DFT results

| formula | symmetry | case | theory | remark | result | experiment |
|---|---|---|---|---|---|---|
| TiCs2I2Br4 | I4/mmm, #139 | - | r2SCAN + spin-orbit coupling | - | spin-orbit-induced spin splitting in the valence band 0.00 meV; linear-in-k valence-band spin-splitting parameter 0.00 eV Å; spin-splitting energy ΔE (CB) 0.00 meV; CB spin-splitting coefficient α 0.00 eV Å | - |
| Pd6BiSb | P4/mmm | - | r2SCAN meta-GGA | - | width of the photon-energy range with hyperbolic dispersion 0.00 eV; average interband dielectric loss factor ε″ over the 800–2500 nm band 23 | - |
| orthorhombic Ca<sub>2</sub>Au<sub>3</sub>Sb | Pmm2, No. 25 | - | r2SCAN meta-GGA | - | position of the reflectivity dip 560 nm; minimum reflectance of the dip 38 % | - |
| VF4 | I4/mmm | - | r2SCAN+U+rVV10 | - | E<sub>form</sub> -3.0 eV per atom | VF4 (P21/c): formation enthalpy = -335.4 kcal/mol (298 K) |
| tetragonal MgCoF<sub>4</sub> | I4<sub>1</sub>md, No. 109 | - | r2SCAN+U shifted to the HSE06 gap | - | real part of the refractive index at 589 nm with the electric field perpendicular to c 1.46; refractive index along the c axis at 589 nm 1.48 | - |
| monoclinic Pa<sub>2</sub>SnS<sub>6</sub> | C2/c, No. 15 | - | HSE06 hybrid DFT | - | calculated E<sub>gap</sub> 2.2 eV | - |
| Pt2AsTe | R3m | - | r2SCAN+rVV10 | - | mean Bader effective charge Q<sub>B</sub> of Pt -0.37 e; mean Bader effective charge Q<sub>B</sub> of As 0.32 e; mean Bader effective charge Q<sub>B</sub> of Te 0.42 e | - |
| Li5VCl8 | Cmmm | - | r2SCAN+U | - | E<sub>form</sub> -1.9 eV per atom | - |
| cubic TmHg | Pm-3m, No. 221 | - | r2SCAN meta-GGA | - | unscreened Drude plasma energy 5.25 eV; energy of the lowest plasmon mode 7.53 eV; solar absorptivity of the opaque material 44 %; luminous transmittance of a 10 nm thick film 26 %; average interband dielectric loss factor ε″ over the 800–2500 nm band 14 | - |
| orthorhombic Sr<sub>2</sub>MnTiO<sub>5</sub> | Ima2, No. 46 | - | r2SCAN+U | - | shortest Ti–O distance 1.94 Å; shortest Mn–O distance 2.02 Å; shortest Sr–O distance 2.36 Å | - |
| orthorhombic FrTbCdSe<sub>3</sub> | Cmcm, No. 63 | - | r2SCAN+rVV10 shifted to the HSE06 gap | 4f levels left out | threshold energy for direct absorption of 1 per micrometer 3.06 eV; calculated energy difference ΔE (absorption onset minus band gap) 0.11 eV; threshold energy for direct absorption of 10 per micrometer 3.55 eV; optical absorption coefficient for vertical transitions at a wavelength of 589 nm 0.00 per μm; theoretical maximum power conversion efficiency of a 0.5 μm thick solar cell from direct absorption 4.0 % | - |
| tetragonal Mg<sub>2</sub>Cu<sub>6</sub>As<sub>5</sub> | I4/mmm, No. 139 | - | r2SCAN meta-GGA | - | partial DOS of Cu 3d states at E<sub>F</sub> per eV and Cu atom 0.13; partial DOS of As 4s states at E<sub>F</sub> per eV and As atom 0.040; partial DOS of As 4p states at E<sub>F</sub> per eV and As atom 0.46 | - |
| tetragonal HfZr<sub>2</sub>Pd<sub>4</sub>Sb<sub>4</sub> | I-42m, No. 121 | - | HSE06 hybrid DFT | - | calculated minimum direct energy gap 1.40 eV; calculated E<sub>g</sub>^SOC 0.76 eV; calculated lowest direct bandgap including spin-orbit interaction 1.33 eV | - |
| cubic Ru<sub>2</sub>MoGa | Fm-3m, No. 225 | - | r2SCAN meta-GGA | - | E<sub>form</sub> -0.2 eV per atom | - |
| triclinic Ni<sub>2</sub>FeV<sub>3</sub>(PO<sub>4</sub>)<sub>6</sub> | P1, No. 1 | - | r2SCAN+U | - | occupation n_3p per P atom 1.0; centroid of the occupied P 3p PDOS (E<sub>VBM</sub> = 0) -6.96 eV; occupation n_2p per O atom 5.0; centroid of the occupied O 2p PDOS (E<sub>VBM</sub> = 0) -4.75 eV | - |
| orthorhombic ordered Ta<sub>0.5</sub>Nb<sub>0.5</sub>Pd<sub>2</sub> | Pmmm, No. 47 | - | r2SCAN meta-GGA | - | 44 component of the elastic stiffness tensor in Voigt notation 125 GPa; 55 component of the elastic stiffness tensor in Voigt notation 56.2 GPa; 66 component of the elastic stiffness tensor in Voigt notation 119 GPa | - |
| TlMo3Se3 | P63/m | - | r2SCAN+rVV10 | - | mean Bader effective charge Q<sub>B</sub> of Tl 0.61 e; mean Bader effective charge Q<sub>B</sub> of Mo 0.64 e; mean Bader effective charge Q<sub>B</sub> of Se -0.85 e | - |
| Cs8CmO6 | P-1 | - | r2SCAN+rVV10 | - | occupation n_2p per O atom 5.2; centroid of the occupied O 2p PDOS (E<sub>VBM</sub> = 0) -1.47 eV | - |
| monoclinic C<sub>21</sub>H<sub>14</sub>O<sub>2</sub>S | P2<sub>1</sub>, No. 4 | - | r2SCAN+rVV10 shifted to the HSE06 gap | - | long-wavelength limit of the optical refractive index n<sub>∞</sub> 1.99; electronic part of the relative permittivity (ε<sub>el</sub>) 3.95; real refractive index (589 nm) 1.80; long-wavelength Δn 0.478; birefringence at 589 nm 0.198; threshold energy for direct absorption of 1 per micrometer 1.82 eV | - |
| Cr2MnSi | Immm | - | r2SCAN meta-GGA | - | logarithmic derivative of the magnetic moment with respect to volume 6.54; bulk modulus under hydrostatic loading 146 GPa | - |
| K4AgPu3Se8 | R-3m | - | r2SCAN+rVV10 | - | zz component of the Ag electric-field-gradient tensor in its principal axis system 1.39 ×10²¹ V/m²; Ag-site field-gradient asymmetry parameter 0.00 | - |
| orthorhombic Sn<sub>3</sub>SbSe<sub>2</sub> | Pnma, No. 62 | 119Sn Mössbauer effect | r2SCAN+rVV10 | - | average Mössbauer isomer shift (IS) referenced to CaSnO<sub>3</sub> or SnO<sub>2</sub> 3.19 mm/s | - |
| orthorhombic CaCu<sub>2</sub>GaSi | Imm2, No. 44 | - | r2SCAN meta-GGA | - | ε<sub>2</sub>^inter(3 eV) 12; ε<sub>2</sub>^inter(5 eV) 6.6 | - |
| Mn4SiO7 | P63 | - | HSE06 hybrid DFT | - | calculated minimum direct energy gap 2.45 eV | - |
| orthorhombic Sr<sub>2</sub>CuAl | Amm2, No. 38 | - | r2SCAN meta-GGA | - | 44 component of the elastic stiffness tensor in Voigt notation 21.9 GPa; 55 component of the elastic stiffness tensor in Voigt notation 8.9 GPa; 66 component of the elastic stiffness tensor in Voigt notation 9.1 GPa | - |
| triclinic Ho<sub>5</sub>V<sub>2</sub>O<sub>12</sub> | P-1, No. 2 | - | r2SCAN+U | - | shortest V–O distance 1.80 Å; shortest Ho–O distance 2.25 Å | - |
| orthorhombic TaNb<sub>12</sub>Rh<sub>3</sub> | Pmmm, No. 47 | - | r2SCAN meta-GGA | - | width of the photon-energy range with hyperbolic dispersion 0.00 eV; average interband dielectric loss factor ε″ over the 800–2500 nm band 73 | - |
| rhombohedral Na<sub>3</sub>In<sub>3</sub>VCl<sub>8</sub> | R-3m, No. 166 | - | r2SCAN+U+rVV10 | - | energy above the convex hull 54 meV/atom; theoretical density 3.10 g/cm3 | - |
| tetragonal Sc<sub>9</sub>ZrAl<sub>2</sub> | P4/mmm, No. 123 | - | r2SCAN meta-GGA | - | magnitude of e²qQ/h at the Al site 1.96 MHz; highest Al NQR frequency 0.588 MHz | - |
| triclinic AgNpO<sub>2</sub>(SeO<sub>3</sub>) | P-1, No. 2 | - | r2SCAN meta-GGA | - | bulk elastic modulus 61 GPa | - |
| orthorhombic VMo | Cmmm, No. 65 | - | r2SCAN meta-GGA | - | R at λ = 450 nm 54 %; R at λ = 550 nm 60 %; R at λ = 633 nm 60 %; R at λ = 650 nm 61 % | - |
| C30H28N6NiO4S2 | P-1 | - | r2SCAN+rVV10 | - | hole effective mass at 4° from the b axis 9.0 m_0 | - |